Calculated properties

Crystal	Method	Remark	Result
Cmc21 Bi2SiO5(110) on I-42d MgGeP2(110)	r2SCAN+rVV10	-	work of separation W_sep 1.42 J m-2; shortest interatomic distance across the interface 1.87 Å; interface dipole -2.00 eV
PrH2(111) (Fm-3m) grown on AlGaN2(010) (Pmc21) [wurtzite (10-10)]	r2SCAN+rVV10	this method failed a lab check: work of separation	work of separation W_sep 1.67 J m-2